Calculated properties

compound, space group, system, theory, magnetic moment [μB/atom]
CrVO2Cl2, -, freestanding sheet, RPBE+U, 0.83
GaMn3N, "Pm-3m, #221", -, PBEsol, 0.55